Calculated properties

[RPBE] Mo self-diffusion along the Σ13 (510)[001] symmetric tilt grain boundary in bcc Mo (remark: the same calculation in r2SCAN missed its lab check): migration barrier of the Mo vacancy (along [001]) = 1.03 eV, migration barrier of the Mo vacancy (along [1-50]) = 2.55 eV, migration barrier of the Mo self-interstitial (along [001]) = 0.46 eV